Simulation summary

| compound | space group | method | arithmetic mean of the Voigt and Reuss shear moduli [GPa] | VRH Young's modulus [GPa] | stiffness matrix element C11 [GPa] | stiffness matrix element C12 [GPa] | stiffness matrix element C44 [GPa] |
|---|---|---|---|---|---|---|---|
| Ba3TiO5 | P-43m, #215 | r2SCAN meta-GGA | 22.30 | 60.88 | 97.21 | 64.02 | 27.18 |